Simulation summary

r2SCAN+rVV10 run on Cs3In2As3 (#12), temperature: 300 finished: r2SCAN-BTE phonon thermal conductivity at 300 K, maximised over all directions = 0.70 W/m-K, κL (avg., isotopically pure, 300 K, r2SCAN-BTE) = 0.44 W/m-K, τ_4ph⁻¹/τ_tot⁻¹ for heat-carrying modes (r2SCAN-BTE, T = 300 K) = 15.0 %, thermal-conductivity-weighted median phonon mean free path at 300 K from r2SCAN BTE calculations = 11.2 nm, lattice thermal conductivity along the a axis at 300 K from the Boltzmann transport equation with r2SCAN = 0.27 W/m-K, b-axis κl at T = 300 K obtained by solving the BTE with the r²SCAN functional = 0.70 W/m-K
DFT (r2SCAN) run on wurtzite beryllium selenide, temperature: 300 finished: r2SCAN-BTE phonon thermal conductivity at 300 K, maximised over all directions = 81.53 W/m-K, κL (avg., isotopically pure, 300 K, r2SCAN-BTE) = 187.78 W/m-K, τ_4ph⁻¹/τ_tot⁻¹ for heat-carrying modes (r2SCAN-BTE, T = 300 K) = 7.4 %, thermal-conductivity-weighted median phonon mean free path at 300 K from r2SCAN BTE calculations = 115.6 nm, lattice thermal conductivity along the a axis at 300 K from the Boltzmann transport equation with r2SCAN = 81.53 W/m-K, b-axis κl at T = 300 K obtained by solving the BTE with the r²SCAN functional = 81.53 W/m-K
DFT (r2SCAN) run on Hf2(CN2)N2 (#164), temperature: 300 finished: r2SCAN-BTE phonon thermal conductivity at 300 K, maximised over all directions = 3.45 W/m-K, κL (avg., isotopically pure, 300 K, r2SCAN-BTE) = 3.31 W/m-K, τ_4ph⁻¹/τ_tot⁻¹ for heat-carrying modes (r2SCAN-BTE, T = 300 K) = 21.5 %, thermal-conductivity-weighted median phonon mean free path at 300 K from r2SCAN BTE calculations = 6.9 nm, lattice thermal conductivity along the a axis at 300 K from the Boltzmann transport equation with r2SCAN = 3.45 W/m-K, b-axis κl at T = 300 K obtained by solving the BTE with the r²SCAN functional = 3.45 W/m-K
DFT (r2SCAN) run on ZnGeN2 (Pna21) finished: r2SCAN-BTE phonon thermal conductivity at 300 K, maximised over all directions = 65.48 W/m-K
DFT (r2SCAN) run on ThRu2P2 (P3221), temperature: 300 finished: r2SCAN-BTE phonon thermal conductivity at 300 K, maximised over all directions = 6.68 W/m-K, κL (avg., isotopically pure, 300 K, r2SCAN-BTE) = 5.27 W/m-K, τ_4ph⁻¹/τ_tot⁻¹ for heat-carrying modes (r2SCAN-BTE, T = 300 K) = 2.4 %, thermal-conductivity-weighted median phonon mean free path at 300 K from r2SCAN BTE calculations = 79.9 nm, lattice thermal conductivity along the a axis at 300 K from the Boltzmann transport equation with r2SCAN = 4.46 W/m-K, b-axis κl at T = 300 K obtained by solving the BTE with the r²SCAN functional = 4.46 W/m-K
DFT (r2SCAN) run on La4YbSi3O13 (#173), temperature: 300 finished: r2SCAN-BTE phonon thermal conductivity at 300 K, maximised over all directions = 1.76 W/m-K, κL (avg., isotopically pure, 300 K, r2SCAN-BTE) = 1.47 W/m-K, τ_4ph⁻¹/τ_tot⁻¹ for heat-carrying modes (r2SCAN-BTE, T = 300 K) = 21.8 %, thermal-conductivity-weighted median phonon mean free path at 300 K from r2SCAN BTE calculations = 22.3 nm, lattice thermal conductivity along the a axis at 300 K from the Boltzmann transport equation with r2SCAN = 1.31 W/m-K, b-axis κl at T = 300 K obtained by solving the BTE with the r²SCAN functional = 1.31 W/m-K
DFT (r2SCAN) run on RbMgAlP2 (P2/m), temperature: 300 finished: r2SCAN-BTE phonon thermal conductivity at 300 K, maximised over all directions = 6.77 W/m-K, κL (avg., isotopically pure, 300 K, r2SCAN-BTE) = 4.97 W/m-K, τ_4ph⁻¹/τ_tot⁻¹ for heat-carrying modes (r2SCAN-BTE, T = 300 K) = 8.0 %, thermal-conductivity-weighted median phonon mean free path at 300 K from r2SCAN BTE calculations = 17.1 nm, lattice thermal conductivity along the a axis at 300 K from the Boltzmann transport equation with r2SCAN = 5.51 W/m-K, b-axis κl at T = 300 K obtained by solving the BTE with the r²SCAN functional = 6.77 W/m-K
DFT (r2SCAN) run on wurtzite GaN (P63mc), temperature: 300, grain: 20 finished: r2SCAN-BTE phonon thermal conductivity at 300 K, maximised over all directions = 232.34 W/m-K, κL (avg., isotopically pure, 300 K, r2SCAN-BTE) = 315.27 W/m-K, τ_4ph⁻¹/τ_tot⁻¹ for heat-carrying modes (r2SCAN-BTE, T = 300 K) = 5.7 %, thermal-conductivity-weighted median phonon mean free path at 300 K from r2SCAN BTE calculations = 356.9 nm, lattice thermal conductivity along the a axis at 300 K from the Boltzmann transport equation with r2SCAN = 229.76 W/m-K, b-axis κl at T = 300 K obtained by solving the BTE with the r²SCAN functional = 229.76 W/m-K; vs observed: thermal conductivity 200 W/(m K) (single crystal, 1e+18 carriers per cm³, in the basal plane, 298 K, n-type, laser flash)
DFT (r2SCAN) run on delafossite AuAlO2 (#166), temperature: 300 finished: r2SCAN-BTE phonon thermal conductivity at 300 K, maximised over all directions = 40.59 W/m-K, κL (avg., isotopically pure, 300 K, r2SCAN-BTE) = 38.88 W/m-K, τ_4ph⁻¹/τ_tot⁻¹ for heat-carrying modes (r2SCAN-BTE, T = 300 K) = 12.0 %, thermal-conductivity-weighted median phonon mean free path at 300 K from r2SCAN BTE calculations = 47.5 nm, lattice thermal conductivity along the a axis at 300 K from the Boltzmann transport equation with r2SCAN = 40.59 W/m-K, b-axis κl at T = 300 K obtained by solving the BTE with the r²SCAN functional = 40.59 W/m-K
r2SCAN+rVV10 run on LiGe3As3 (#12), temperature: 300 finished: r2SCAN-BTE phonon thermal conductivity at 300 K, maximised over all directions = 14.19 W/m-K, κL (avg., isotopically pure, 300 K, r2SCAN-BTE) = 6.92 W/m-K, τ_4ph⁻¹/τ_tot⁻¹ for heat-carrying modes (r2SCAN-BTE, T = 300 K) = 16.2 %, thermal-conductivity-weighted median phonon mean free path at 300 K from r2SCAN BTE calculations = 66.7 nm, lattice thermal conductivity along the a axis at 300 K from the Boltzmann transport equation with r2SCAN = 2.61 W/m-K, b-axis κl at T = 300 K obtained by solving the BTE with the r²SCAN functional = 14.19 W/m-K
DFT (r2SCAN) run on CaV6O16 (Pm), temperature: 300 finished: r2SCAN-BTE phonon thermal conductivity at 300 K, maximised over all directions = 6.80 W/m-K, κL (avg., isotopically pure, 300 K, r2SCAN-BTE) = 3.24 W/m-K, τ_4ph⁻¹/τ_tot⁻¹ for heat-carrying modes (r2SCAN-BTE, T = 300 K) = 12.2 %, thermal-conductivity-weighted median phonon mean free path at 300 K from r2SCAN BTE calculations = 11.7 nm, lattice thermal conductivity along the a axis at 300 K from the Boltzmann transport equation with r2SCAN = 1.33 W/m-K, b-axis κl at T = 300 K obtained by solving the BTE with the r²SCAN functional = 6.80 W/m-K
DFT (r2SCAN) run on ZnGa2SiN4 (#121), temperature: 300, grain: 20 finished: r2SCAN-BTE phonon thermal conductivity at 300 K, maximised over all directions = 74.04 W/m-K, κL (avg., isotopically pure, 300 K, r2SCAN-BTE) = 79.86 W/m-K, τ_4ph⁻¹/τ_tot⁻¹ for heat-carrying modes (r2SCAN-BTE, T = 300 K) = 3.3 %, thermal-conductivity-weighted median phonon mean free path at 300 K from r2SCAN BTE calculations = 403.9 nm, lattice thermal conductivity along the a axis at 300 K from the Boltzmann transport equation with r2SCAN = 74.04 W/m-K, b-axis κl at T = 300 K obtained by solving the BTE with the r²SCAN functional = 74.04 W/m-K
DFT (r2SCAN) run on ZrGe2O6 (#162), temperature: 300 finished: r2SCAN-BTE phonon thermal conductivity at 300 K, maximised over all directions = 17.77 W/m-K, κL (avg., isotopically pure, 300 K, r2SCAN-BTE) = 17.58 W/m-K, τ_4ph⁻¹/τ_tot⁻¹ for heat-carrying modes (r2SCAN-BTE, T = 300 K) = 2.0 %, thermal-conductivity-weighted median phonon mean free path at 300 K from r2SCAN BTE calculations = 54.0 nm, lattice thermal conductivity along the a axis at 300 K from the Boltzmann transport equation with r2SCAN = 17.77 W/m-K, b-axis κl at T = 300 K obtained by solving the BTE with the r²SCAN functional = 17.77 W/m-K
DFT (r2SCAN) run on Ag2PdO3 (P63cm) finished: r2SCAN-BTE phonon thermal conductivity at 300 K, maximised over all directions = 3.37 W/m-K
r2SCAN+rVV10 run on Ru2TaIn (#225), temperature: 300 (remark: without scattering by electrons) finished: r2SCAN-BTE phonon thermal conductivity at 300 K, maximised over all directions = 23.94 W/m-K, κL (avg., isotopically pure, 300 K, r2SCAN-BTE) = 25.84 W/m-K, lattice thermal conductivity along the a axis at 300 K from the Boltzmann transport equation with r2SCAN = 23.94 W/m-K, b-axis κl at T = 300 K obtained by solving the BTE with the r²SCAN functional = 23.94 W/m-K, lattice thermal conductivity along [001] at 300 K obtained by solving the BTE with r2SCAN force constants = 23.94 W/m-K
r2SCAN+rVV10 run on VReS4 (#51), temperature: 300 finished: r2SCAN-BTE phonon thermal conductivity at 300 K, maximised over all directions = 80.70 W/m-K, κL (avg., isotopically pure, 300 K, r2SCAN-BTE) = 47.12 W/m-K, τ_4ph⁻¹/τ_tot⁻¹ for heat-carrying modes (r2SCAN-BTE, T = 300 K) = 2.3 %, thermal-conductivity-weighted median phonon mean free path at 300 K from r2SCAN BTE calculations = 162.4 nm, lattice thermal conductivity along the a axis at 300 K from the Boltzmann transport equation with r2SCAN = 3.07 W/m-K, b-axis κl at T = 300 K obtained by solving the BTE with the r²SCAN functional = 80.70 W/m-K